{"formula": "Cd2Zn2Se3Te", "sg": "#6", "xc": "HLE16", "average electron effective mass [mₑ]": 0.17}
{"formula": "L12 TiPd3", "sg": "#221", "case": "-1.5% biaxial strain parallel to (111)", "xc": "DFT (PBEsol)", "remark": "doubtful: the average over energy may be far from the value at the Fermi level itself, and can even change the other way", "DOS near E_F (about ±0.2 eV) [states/eV per atom]": 0.524}
{"formula": "TaNbWC2", "sg": "#10", "xc": "DFT (PBEsol)", "bulk elastic modulus [GPa]": 302}
{"formula": "TiRuGa", "sg": "#74", "case": "constrained to the ScRuGa lattice", "xc": "HSE06 hybrid DFT", "DOS near E_F (about ±0.2 eV) [states/eV per atom]": 0.867}
{"formula": "Mg2Cd3SSe4", "sg": "#160", "case": "-1.5% biaxial strain parallel to (0001)", "xc": "r2SCAN meta-GGA", "remark": "without LO-TO splitting", "highest-frequency Γ mode without LO–TO splitting [cm⁻¹]": 336}
{"formula": "SrCO3", "sg": "#44", "xc": "HSE06 hybrid DFT", "ρ [g/cm^3]": 3.532, "mean nearest-neighbour (NN) spacing [Å]": 1.530, "a-axis length [Å]": 3.849, "cell parameter along the b axis [Å]": 6.919, "c [Å]": 5.213, "mean bond length between the Sr site and its 10 nearest neighbours [Å]": 2.718, "experimental value": "SrCO3 (strontianite, Pnma): density 3.785 g/cm³ (299 K, X-ray cell volume)"}
{"formula": "K2GaAlO4", "sg": "#82", "xc": "HSE06 hybrid DFT", "computed minimum direct band gap [eV]": 5.454}
{"formula": "HfTa2Zr3N6", "sg": "#187", "xc": "DFT (PBEsol)", "resistivity ρ at 300 K [micro-ohm cm]": 34.7}
{"formula": "Zr2TiVN4", "sg": "#156", "xc": "PET-OMat-S (machine-learned potential)", "elastic stiffness coefficient c44 [GPa]": 61.80, "isotropic Poisson ratio (VRH)": 0.310, "v_L (polycrystal) [km s⁻¹]": 7.621, "transverse sound velocity v_t of the polycrystalline aggregate [km s⁻¹]": 4.001, "Debye temperature from elastic wave velocities [K]": 605.9}
{"formula": "LuHfNO2", "sg": "#24", "xc": "r²SCANh", "computed energy gap [eV]": 3.60}
{"formula": "RuTi2", "sg": "I4/mmm", "xc": "PET-OMAD-S (machine-learned potential)", "heat of formation [eV atom⁻¹]": -0.51}
{"formula": "ZnPSe3", "sg": "R-3", "xc": "vdW-DF2", "average electron effective mass [mₑ]": 0.14}